Computed values

crystal; symmetry; theory; enthalpy of formation [eV/atom]
AgCuVSO3; P1; HSE06; -1.10